[hybrid DFT (HSE06)] Cs3VOF5 (I4mm): highest V on-site moment magnitude within atom-centered spheres = 0.74 μB